Computed values

tetragonal Sr4AlTi2NbO12 (I4/mmm), element: O
functional: r²SCAN, initial state alone
site-averaged O 1s BE (initial-state approximation): 526.59 eV
site-to-site spread (max − min) of O 1s binding energies in the initial-state approximation: 0.19 eV

cubic Sr6HfO8 (Fm-3m), element: O
functional: r²SCAN, initial state alone
site-averaged O 1s BE (initial-state approximation): 525.69 eV
site-to-site spread (max − min) of O 1s binding energies in the initial-state approximation: 0.06 eV

monoclinic Bi2O2(SO4) (C2/c), element: O
functional: r²SCAN, initial state alone
site-averaged O 1s BE (initial-state approximation): 527.56 eV
site-to-site spread (max − min) of O 1s binding energies in the initial-state approximation: 0.48 eV

triclinic ordered Hf0.5Zr0.5O2 (P-1), element: O
functional: r²SCAN, initial state alone
site-averaged O 1s BE (initial-state approximation): 526.42 eV
site-to-site spread (max − min) of O 1s binding energies in the initial-state approximation: 0.52 eV

triclinic RbScHBP2O9 (P-1), element: O
functional: r²SCAN, initial state alone
site-averaged O 1s BE (initial-state approximation): 526.55 eV
site-to-site spread (max − min) of O 1s binding energies in the initial-state approximation: 0.99 eV

orthorhombic YAlGeO5 (Pbam), element: O
functional: r²SCAN, initial state alone
site-averaged O 1s BE (initial-state approximation): 526.35 eV
site-to-site spread (max − min) of O 1s binding energies in the initial-state approximation: 1.38 eV